Simulation summary

- elemental silicon-I, Ti at a substitutional site, N↑ − N↓ equivalent to 0 μB at q = 0 and 1 μB at q = -1: HISS (remark: such values missed their lab check) vertical PL energy, conduction band electron captured by the defect at q = 0 0.40 eV, vertical defect-to-conduction-band transition energy, initial charge -1 0.47 eV, vertical emission energy for radiative capture of a hole by the defect in charge state -1 0.95 eV, optical ionization energy (vertical) for hole detrapping from charge 0 1.02 eV
- ferroelectric o-phase (Pca21) Hf0.5Zr0.5O2 (111) layer between two grounded Co (0001) contacts, thickness: 6 cation planes, alloy: ordered, electrodes: hcp Co strained to the film, model: abrupt single-domain, P reference: cubic fluorite: PBEsol on r2SCAN+rVV10 geometries (remark: the same calculation in r2SCAN+rVV10 missed its lab check; includes any change in the interface's bonding) electron barrier with polarization pointing away from the electrode minus that with it pointing toward the electrode 0.01 eV
- non-crystalline SiO2 with 4.1 surface OH groups per square nanometer, reaction O-H* + SiMe3(NHSiMe3) → O-SiMe3* + SiMe3(NH2) (SiMe3(NHSiMe3) = hexamethyldisilazane), cell footprint 1.45 nm², gas pressure set to 10 Pa: transition-state theory on HSE06-D3(BJ)//r2SCAN+rVV10 (remark: not checked against measurements; one patch of a glass that a learned potential made; the reference surface relaxed to a lower form; the slab has a lower form) log10 k in s⁻¹ for the product desorption step at 250 °C 12.6
- amorphous InGaZnO4, O atom (bonded to 2 In, 1 Ga and 1 Zn; to 1 In, 1 Ga and 1 Zn without the defect; 3.30 Å from the defect) at interstitial H (charge -1; as a hydroxyl; nearest metals Ga at 2.2 Å, Zn at 2.4 Å, Ga at 2.4 Å, In at 2.9 Å and Ga at 3.0 Å): LAK on r2SCAN geometries (remark: such values missed their lab check; a learned potential made the glass; metals trap two of the electrons, and in HSE06 such forms are almost never as stable as charge +1; includes a lasting rearrangement of the glass) C_Q(¹⁷O) 2.09 MHz
- a shorted capacitor of wurtzite Al0.67Sc0.33N (0001) between Mo(110) electrodes, 8 cation planes thick, ordered alloy with zigzag chains of the rarer cation, bcc Mo strained to fit the film, abrupt single-domain model, with 2/3 N added for each outermost cation at its top interface, polarized toward the top interface: PBEsol on r2SCAN+rVV10 geometries (remark: not checked against measurements) change in the top electron barrier on going from the stoichiometric to the off-stoichiometric interface 0.19 eV
- interstitial F in amorphous In-Ga-Zn oxide (In:Ga:Zn = 3:1:2), at a site where it rests at charge -1 as a fluoride ion, with F bonded to Zn at 1.96 Å, In at 2.20 Å, In at 2.54 Å, Fermi level at the conduction band minimum, against ½F2: HSE06 (relaxed in HSE06) (remark: a learned potential made the glass; not checked against measurements; one site in one model) E^f (q = -1) -3.07 eV
- amorphous InZnO_x (In/Zn = 1/1), O atom (neighbours Zn at 1.96 Å (which has 4 O), In at 2.02 Å (5 O), In at 2.14 Å (6 O)), undefected host, quenched structure no. 1: LAK ΔSCF on r2SCAN geometries (remark: not checked against measurements; a learned potential made the glass) O 1s chemical shift in binding energy, referenced to the average of all O sites in the defect-free film -0.29 eV
- SiF2I2* dissociation to SiF2I* + I* on the NiSi(111) surface exposing both Ni and Si: RPBE//rev-vdW-DF2 transition-state energy referenced to the vapor-phase reactant 0.59 eV
- aqueous reaction Si(OH)2(OSiH3)(CH(CH3)2) + HF → SiF(OH)2(CH(CH3)2) + SiH3(OH), 1 M undissociated species in pure water, implicit solvent only: ωB97M-V/SMD//B3LYP-D4 (remark: checked against only a few measurements; the continuum hydrates HF too weakly) Gibbs free energy of reaction at 25 °C -31.7 kJ/mol, electronic energy difference ΔEel (products minus reactants) -26.2 kJ/mol
- TiBr adsorbed on N/Ti-terminated TiN(100): r2SCAN+rVV10//rev-vdW-DF2 (remark: the same calculation in rev-vdW-DF2 missed its lab check) formation energy relative to Ti(s), HBr(g) and H2(g) -0.96 eV
- SiHCl adsorbate on Mo(321): RPBE//rev-vdW-DF2 (remark: the same calculation in rev-vdW-DF2 missed its lab check) formation energy E_f with respect to gaseous SiH4, HCl and H2 -2.45 eV
- pair of neutral Ga and Mo atoms in vacuum, lowest-lying state found, unrestricted orbitals: scalar-relativistic Hartree-Fock (remark: unlike r2SCAN's) N↑ − N↓ at 1.2 Å separation 3, N↑ − N↓ at 1.8 Å separation 5, N↑ − N↓ at 2.4 Å separation 7
- bare Ru(0001), inhibitor layer of butanal (bound by butanal → C4H7O* + ½ H2), 1.57 nm² cell, 0.6 molecules per nm²: r2SCAN+rVV10 fractional surface coverage by the molecules' van der Waals spheres 0.18, diameter of the largest opening between the molecules 9.6 Å, mean height of the topmost atoms of the molecules above the surface 4.6 Å
- WI + O channel of gas-phase WOI dissociation: r2SCAN-D4//ωB97X-D3(BJ) (remark: not checked against measurements) ΔE_diss(0 K) 7.59 eV
- La substituting for Hf paired with an O vacancy at the 180° domain wall on (010) in polar orthorhombic (Pca2₁) HfO2, Pbca-like DW, reversed tetragonal mode, in-register polar layers, q = +1, pair at nonpolar parent positions (0, 0, 0) and (-0.25, -0.25, 0.25), O site (CN = 3), ADW = 53 Å² per pair: r2SCAN+rVV10 min. La bond length (most stable DW site) 2.27 Å, Bader charge on La at the lowest-energy domain-wall site 2.13 e, shortest bond length of La in the energetically favoured domain 2.26 Å, QTAIM (Bader) net charge of La in its favored domain 2.11 e
- one Ti atom filling a monovacancy 4.0 Å beneath the Rh(110) surface: r2SCAN+rVV10 on rescaled rev-vdW-DF2 geometries (remark: the same calculation in rev-vdW-DF2 missed its lab check on pure metals) formation energy of substitutional Ti on the Rh site (referenced to the elemental solids) -2.75 eV, E_seg (vs. equivalent site 5.2 Å deep, negative when this site is preferred) -0.10 eV
- gaseous PtO, name: platinum monoxide: r2SCAN-D4//ωB97X-D3(BJ) adiabatic ionization potential 10.06 eV
- gaseous Ni(dmamp), name: (1-dimethylamino-2-methyl-2-propoxo)nickel: B2GP-PLYP-D3(BJ)//ωB97X-D3(BJ) (remark: not checked against measurements; spin-contaminated; an electronic state is unsure; a ground state's spin is unsure) adiabatic electron affinity (AEA) 0.50 eV
- scission of surface-bound IrH(CO)2 into surface-bound IrH(CO) and CO on Ir(111): rev-vdW-DF2 iridium-carbon distance in the activated complex (bond being broken) 2.51 Å, imaginary frequency of the transition state (magnitude, rigid slab) 73 1/cm, net adsorbate charge at the transition state from Bader analysis -0.10 e, ZPVE correction to the forward barrier height -0.02 eV
- 2H-tungsten(IV) selenide (space group No. 194), substitutional Ca impurity at the W site: r2SCAN+rVV10 with HSE06 band edges (remark: a further charge may be stable) max. stable charge state q 0.00 e, minimum stable charge q_min -2 e
- hydroxylated monoclinic HfO2(-111), with 2.3 terminal OH, 2.3 bridging OH and 2.3 H2O per nm², etch step *Hf + *OH + HCl(g) + H2O(g) → *Hf-Cl + H2O(g) + H2O(g) (HCl turning OH into H2O, with H2O as the proton's relay), 1.31 nm² cell: HSE06-D3(BJ)//r2SCAN+rVV10 (remark: not checked against measurements; no saddle was found; the barrier from the intact adsorbed state is unknown) overall activation energy with desorption included, taken as the largest climb from any state to a later one 1.51 eV
- O-vacancy defect near the interface between HfO2 and Si(001), HfO2 on the top face of Si(001), site bonded to 4 Hf in the amorphous HfO2, 3.8 Å from interface 1: HISS (remark: one site in one model; not converged with the cell's size; a lower structure may be missing; the same calculation in HSE06 missed its lab check) effective correlation energy U_eff at charge state +1 -0.17 eV
- bare W(110) surface, reaction SiH2(NEt2)2 → SiH(NEt2)2* + H* (SiH2(NEt2)2 = bis(diethylamino)silane) at a full inhibitor layer of aniline (bound by aniline → C6H6N* + ½ H2; 2.0 per nm²), 1.48 nm² periodic slab model: r2SCAN+rVV10 (remark: not checked against measurements) ΔE_rxn (separated reactants → adsorbed products) -2.56 eV
- COS adsorbed at the bare (110) facet of RuAl, non-dissociative adsorption, θ = 1.00 nm⁻²: r2SCAN+rVV10 (remark: at best metastable, as a reacted form is lower in r2SCAN+rVV10) shortest bond length between an S atom of the adsorbate and an Al atom of the surface 2.45 Å, shortest bond length between an S atom of the adsorbate and an Ru atom of the surface 2.41 Å, shortest bond length between an C atom of the adsorbate and an Ru atom of the surface 1.98 Å, shortest bond length between an O atom of the adsorbate and an Al atom of the surface 1.92 Å, largest Δd(S-C) on adsorption 0.251 Å, largest Δd(C-O) on adsorption 0.151 Å